Calculated properties

Ba5In2Bi5 (C2/m) by r²SCAN+rVV10 → DOS(EF) (with SOC) 0.39 per eV per atom